Simulation summary

compound; space group; case; functional; remark; result
orthorhombic Hf₀.₅Zr₀.₅O₂(100) film on an amorphous Al₂O₃ substrate; -; mean line of the regular O atoms inside the orthorhombic Hf0.5Zr0.5O2 in a stack; r2SCAN ΔSCF on HSE06 geometries; "one small model of the interface; the alloy is an ordered stand-in"; core-level O 1s binding energy (from the valence band maximum of orthorhombic Hf0.5Zr0.5O2, calibrated to one measured line) 527.98 eV
F–Si bond scission of SiF* to F* + Si* over the Si termination of tetragonal MoSi₂(112); -; -; optB88-vdW//rev-vdW-DF2; "the same calculation in rev-vdW-DF2 missed its lab check; the surface itself rearranges"; activation barrier relative to the adsorbed reactant 0.63 eV
the reaction CCCCC* → CCCC* + C* on Al-terminated θ-CuAl2(001); -; -; rev-vdW-DF2; "not checked against measurements; the surface itself rearranges"; reaction energy with each species adsorbed separately 0.52 eV
first intermediate in the aqueous cleavage of the Si-N bond of Si(NH2)3-NHSiH3 (a cluster model of silicon nitride) by water; -; "3 further explicit waters, in pure water, associative path; at this point: adduct"; ωB97M-V/SMD//B3LYP-D4; -; "WBI(Si–N_leaving) 0.74; intrinsic atomic orbital partial charge on the central silicon atom 1.73 e; partial charge on the leaving nitrogen from intrinsic atomic orbital analysis -1.18 e; Wiberg bond index of the newly formed Si–O bond 0.57"
amorphous SiO2 with 4.1 OH per nm²; -; "tricarbonyl(cycloheptatriene)molybdenum adsorbed on a full inhibitor layer of (dimethylamino)trimethylsilane (bound by SiMe3(NMe2) + H* → SiC3H9* + C2H7N; 2.8 per nm²), 1.45 nm² cell"; r2SCAN+rVV10; "one patch of a glass that a learned potential made; the slab has a lower form"; "shortest oxygen–hydrogen distance, from the molecule to an inhibitor 2.54 angstrom; vertical distance of the precursor's Mo above the undisturbed layer's highest heavy atom 1.7 angstrom; Q_Bader(adsorbate) -0.03 e"
Ti on W's site in amorphous W2N; -; mean over sites; PBEsol on r2SCAN geometries; "not checked against measurements; a learned potential made the glass; some hops don't start from their lowest state; sites were chosen for an easy hop of the host's atom"; hopping barrier to a neighbouring vacant W site 0.84 eV
the gas-phase oxidative addition Pt(CH3)2(cod) + HCl → PtH(CH3)2(cod)Cl; -; cod: 1,5-cyclooctadiene; r2SCAN-D4//ωB97X-D3(BJ); "the same calculation in ωB97M-V missed its lab check on transition metals' reaction enthalpies; a species has a lower, rearranged form; the path may end in a higher isomer of the product"; molar reaction enthalpy ΔrH at T = 298 K -17.6 kJ mol⁻¹
amorphous HfO₂ with 6.7×10¹⁴ OH/cm²; -; "dichlorobis(cyclopentadienyl)hafnium adsorbed on a full inhibitor layer of aniline (bound by aniline + OH* → C6H6N* + H2O; 4.2 per nm²), 1.19 nm² cell"; transition-state theory on ωB97M-V//r2SCAN+rVV10; "not checked against measurements; one patch of a glass that a learned potential made; with estimated vibrations"; "Arrhenius parameter Ea of molecular desorption at 250 °C 0.75 eV; log10 of the molecular desorption rate constant in s⁻¹ at 150 °C 8.7; log10 of the molecular desorption rate constant in s⁻¹ at 250 °C 10.4; log10 of the molecular desorption rate constant in s⁻¹ at 350 °C 11.5"
non-crystalline InGaZnO₄; -; "Ga atom (bonded to 4 O; 3.91 Å from the defect) at an O vacancy holding one H (charge -1; as H on metal; the missing O was bonded to 3 In and 1 Ga; nearest metals Ga at 1.5 Å, Zn at 1.9 Å, Ga at 2.2 Å, Zn at 3.2 Å and Ga at 3.3 Å)"; DFT-r2SCAN; "not checked against measurements; a learned potential made the glass; metals trap two of the electrons, and in HSE06 such forms are almost never as stable as charge +1; without the cell's charged background, about 0.2 eV higher per unit of positive charge; with the core hole its sign may differ"; "Ga 1s XPS binding energy shift (initial-state approximation) referenced to the mean of all Ga sites in the defect-free film -0.40 eV; defect-induced initial-state shift in the Ga 1s binding energy of the same atom -0.31 eV"
exchange reaction TiF₄(g) + Zn(C₂H₅)₂(g) → Ti(C₂H₅)F₃(g) + Zn(C₂H₅)F(g); -; -; ωB97M-V//ωB97X-D3(BJ); not checked against measurements; "molar reaction enthalpy ΔrH at T = 298 K 61.0 kJ mol⁻¹; reaction Gibbs free energy (T = 100 °C, p = 1 bar) 53.5 kJ mol⁻¹; reaction Gibbs free energy (T = 200 °C, p = 1 bar) 51.3 kJ mol⁻¹; reaction Gibbs free energy (T = 300 °C, p = 1 bar) 49.1 kJ mol⁻¹; reaction Gibbs free energy (T = 400 °C, p = 1 bar) 46.9 kJ mol⁻¹"
C; Fd-3m; F on C's site, charge -2, spin 1/2, about Cs symmetry, nucleus: C with 4 C at 1.52 to 1.55 Å, 2.31 Å from the atom with the most spin; PBEsol on HSE06 geometries; -; "¹³C isotropic hyperfine parameter a_iso 38.5 MHz; dipolar ¹³C hyperfine coupling constant T (A∥ = a_iso + 2T) 3.28 MHz; atomic spin population (Voronoi partitioning) 0.031 electrons"
amorphous HfO₂ film with TiN(001) top and bottom electrodes and 5.2 × 10¹⁴ cm⁻² of extra oxygen; -; "Hf atom (bonded to 6 O at 1.96 to 2.20 Å and 1 N at 2.57 Å; 2.1 Å from the defect's centre; 2.5 Å into the amorphous HfO2 from the electrode's outer plane) at an O vacancy (2.1 Å into the amorphous HfO2 from the electrode's outer plane) in a stack"; LAK ΔSCF on r2SCAN geometries; "atoms' shifts narrowly missed their lab check; one small model of the interface; the stack has a lower, rebuilt form; includes a wider rearrangement of the stack; atoms move off their sites; the shift's zero is unsure by a few tenths of an eV; the frozen core made Hf's shifts 21% too large in test molecules"; Hf 4f binding energy shift with respect to the average in defect-free amorphous HfO₂ at 3–5.5 Å from the metal -0.08 eV